[DFT (r2SCAN)] Lu2BiO2, (101)-cut slab, approximately 7 Å thick, indexed in the unit cell of the ordered structure: average DOS within approximately ±0.2 eV of the Fermi level = 0.197 states/eV per atom